{"formula": "CuAu-type CuInS2", "case": "+0.5% (001) biaxial strain", "xc": "LDA", "lowest zone-center optical phonon frequency (negative if imaginary) [1/cm]": 68.29}